First-principles data

compound	system	functional	remark	relative contribution of the named vibration to the band [%]
SiO2 (amorphous, surface OH: 4.1 nm⁻²)	band of the torsion of OH bonded to Si (mixed with the motion of the slab's own bonds; skeletal bend at Si bonded to four O; one mode per cell) at the reacting site before the step O-H* + (O)2Hf(C5H5)(NMe2)* → (O)3Hf(C5H5)* + HNMe2 (earlier: HfCp(NMe2)3 binds at O-H and loses NMe2 as HNMe2, then the grafted group loses NMe2 as HNMe2 to another O-H), 1.5 nm² per periodic cell	r2SCAN+rVV10	one small patch, and a learned potential made the glass; less sure, as it couples to atoms that were held	46